First-principles data

Calculations on PdAu6Zn2 (space group C2/m) with r2SCAN yield a N_4d(EF) of Pd in states/(eV·Pd atom) of 0.20, a N_5d(EF) of Au in states/(eV·Au atom) of 0.072 and a N_3d(EF) of Zn in states/(eV·Zn atom) of 0.005.